Formula & Space group & System & Functional & Remark & Shortest Zr–N bond length at peak stress among bonds present in the unstrained crystal [angstrom] & Maximum Zr–N bond length at peak stress (bonds as defined in the unstrained crystal) [angstrom] \\
\hline
ZrN & Fm-3m & in compression along [100], other stresses relaxed & r²SCAN & past the first instability in r2SCAN & 1.75 & 2.52 \\